Calculated properties

Si [Fd-3m], (310) surface, 18.1 Å slab, relaxed in the 1×1 cell, a cut that shares one atomic plane's atoms between the two sides
functional: r²SCAN
remark: on a k-mesh that may miss the band edges
calculated band gap of the slab (with its surface states): 0.28 eV